DFT results

InCuCo2 in P4/mmm | MACE-MPA-0 (machine-learned potential) (remark: doubtful: it relaxed to a cell whose proportions differ from the given one's by over 8%) | ΔEf 0.2 eV per atom
CaMg2CdTe3Se in Cmcm | DFT-r2SCAN | ΔEf -1.1 eV per atom